## cubic HfPo (Fm-3m)
PBEsol+SOC results
density of electronic states g(E) within roughly 0.2 eV on either side of the Fermi level: 1.114 states/eV per atom
mean Fermi velocity ⟨v_F⟩: 4.567 10⁵ m/s